hydroxylated monoclinic ZrO2(-111), with 4.5 bridging OH per nm², surface Zr atom (bonded to 6 O, and to O of the adsorbate; 1.7 Å below the adsorbate-free surface's top heavy atom) beside reacted BuPO3H2 (split into C4H10O3P (on Zr) and H (on O)), coverage 0.75 per nm²; r2SCAN+rVV10 (remark: other products may be lower); Zr-O bond length (min): 2.09 Å; distance from Zr to its farthest bonded O neighbor: 2.27 Å; d(Zr–O_ads): 2.15 Å